Compound  Space group  Case  Theory  Remark  Result
In3As2Sb  Immm, No. 71  -  HSE06  -  theoretical bandgap energy 0.0 eV
Mn3Si  P63/mmc  on the lattice of Mn3Ge  r²SCAN  -  net magnetization 2.6 μ_B/atom
Mn2GaS4  Fd-3m, No. 227  -  PBEsol  not the ground state  DOS near E_F (about ±0.4 eV) 0.688 states/eV per atom; spin polarization around the Fermi energy 8.57 %; single-crystal elastic constant C44 37.99 GPa; max. atomic spin moment m_s 3.541 μB; VRH Poisson's ratio -0.582; polycrystalline longitudinal sound velocity 3.006 km/s
ordered LaP0.2Sb0.8  I4/mmm, No. 139  +3.6% biaxial strain in the (001) plane  rSCAN  -  DOS near E_F (about ±0.2 eV) 0.065 states/eV per atom
Ga4NPAs2  P-4m2  -  PET-MAD-S 1.6 (machine-learned potential)  -  mean atomic volume 19 Å3/atom
Ca2IrZnC  P4/mmm  at 20 GPa  HSE06  -  theoretical bandgap energy 0.0 eV
MoCo3Si5  I-4m2, No. 119  -  GFN1-xTB (tight binding)  -  G_H 51.08 GPa; Young's modulus (Voigt–Reuss–Hill average) 138.4 GPa; single-crystal elastic constant C11 233.0 GPa; single-crystal elastic constant C12 113.4 GPa; single-crystal elastic constant C13 130.9 GPa; single-crystal elastic constant C33 215.5 GPa
MnFeSi  Cm  -  PBEsol  -  mean atomic volume 10 Å3/atom
C7H10O5  P1, No. 1  -  r2SCAN+D3(BJ)  -  cell length b 5.350 angstrom; theoretical density 1.566 g cm⁻³; average nearest-neighbor distance 1.116 angstrom; distance from carbon to the closest atom in its first coordination shell 1.089 angstrom; distance from carbon to the furthest atom in its first coordination sphere 1.503 angstrom
Pb7STe6  C2/m  +1% biaxial strain in the (001) plane, other dimensions held  GFN1-xTB (tight binding)  -  strain energy 4.409 meV per atom; half-trace of the in-plane stress tensor (compression negative) 2.401 GPa
Sr3SnF2  Cmcm, No. 63  at 1 GPa  r²SCAN  -  theoretical minimum direct band gap 1.377 eV
Na2AgPS4  I-4  -  HSE06  -  mean atomic volume 22 Å3/atom